DFT results

tetragonal CaZr2RuIn2 (space group #123) by DFT (r2SCAN) => density 6.99 g/cm³, cohesive energy 4.58 eV/atom, states at Fermi level 0.375 per eV per atom
tetragonal LaGd4Y3O8Te2F4 (space group #99) by DFT (r2SCAN) => density 6.78 g/cm³, energy above competing phases 26 meV/atom, cohesive energy 6.59 eV/atom
rhombohedral LiNi8O9 (space group #148) by DFT (r2SCAN) => density 6.46 g/cm³, energy above competing phases 17 meV/atom, cohesive energy 4.81 eV/atom, states at Fermi level 0.69 per eV per atom
InPSe2S2 (space group P-1) by r2SCAN+rVV10 => density 4.13 g/cm³, cohesive energy 3.35 eV/atom
tetragonal Ca4CdO5 (space group #87) by DFT (r2SCAN) => density 4.31 g/cm³, energy above competing phases 0 meV/atom, cohesive energy 5.20 eV/atom
cubic V3O4 (space group #214) by DFT (r2SCAN) => density 4.99 g/cm³, energy above competing phases 48 meV/atom, cohesive energy 6.13 eV/atom
cubic MgAu3 (space group #221) by DFT (r2SCAN) => density 14.79 g/cm³, energy above competing phases 19 meV/atom, cohesive energy 3.36 eV/atom, states at Fermi level 0.29 per eV per atom
KAgMo6S6 (space group P-6) by DFT (r2SCAN) => density 5.13 g/cm³, cohesive energy 4.67 eV/atom, states at Fermi level 0.009 per eV per atom